Calculated properties

Mg(HF)2(BF4)2 (space group P21/c), orbitals: B F H Mg
functional: r²SCAN+rVV10
layer exfoliation energy: 9.5 meV/Å²
B s contribution to the monolayer valence band maximum: 0.0 %
monolayer VBM B(p) fraction: 0.0 %
F s contribution to the monolayer valence band maximum: 0.0 %
monolayer VBM F(p) fraction: 100 %
H s contribution to the monolayer valence band maximum: 0.0 %

Na2(NH3)H2 (space group Cm)
functional: r²SCAN+rVV10
layer exfoliation energy: 26.3 meV/Å²
depth of the highest occupied state below the vacuum level in an isolated layer: 3.86 eV
total magnetic moment per area of an isolated single layer: 0 μB per nm²
theoretical ΔE (lowest direct gap − fundamental gap, free-standing 1L): 0.04 eV
theoretical band gap increase from bulk to freestanding monolayer: -1.12 eV

Y(OH)F2·H2O (space group Pnma), orbitals: F H O Y
functional: r²SCAN+rVV10
layer exfoliation energy: 73.4 meV/Å²
F s contribution to the monolayer valence band maximum: 0.0 %
monolayer VBM F(p) fraction: 14 %
H s contribution to the monolayer valence band maximum: 0.0 %
O s contribution to the monolayer valence band maximum: 0.0 %
monolayer VBM O(p) fraction: 82 %

Mg(OH)2 (space group Cmc21)
functional: r²SCAN+rVV10
layer exfoliation energy: 53.9 meV/Å²

SbAsP2Se6 (space group P1)
functional: vdW-DF-cx
layer exfoliation energy: 23.8 meV/Å²

Na2Sn(OH)6 (space group R-3)
functional: r²SCAN+rVV10
layer exfoliation energy: 30.5 meV/Å²

VOCl2 (space group Imm2)
functional: r²SCAN+rVV10
layer exfoliation energy: 14.6 meV/Å²

Mg3Si4O10(OH)2 (space group P-1)
functional: r²SCAN+rVV10
layer exfoliation energy: 15.6 meV/Å²
depth of the highest occupied state below the vacuum level in an isolated layer: 8.47 eV
total magnetic moment per area of an isolated single layer: 0 μB per nm²
theoretical ΔE (lowest direct gap − fundamental gap, free-standing 1L): 0.00 eV
theoretical band gap increase from bulk to freestanding monolayer: 0.20 eV

Fe2RuCl6 (space group C2/m)
functional: r²SCAN+rVV10
layer exfoliation energy: 14.7 meV/Å²

NaHCl2 (space group P63/mmc)
functional: rev-vdW-DF2
layer exfoliation energy: 7.0 meV/Å²

PbGeTe3 (space group R-3)
functional: r²SCAN+rVV10
layer exfoliation energy: 22.3 meV/Å²

CdMoO3(SeO3) (space group P21)
functional: r²SCAN+rVV10
layer exfoliation energy: 34.0 meV/Å²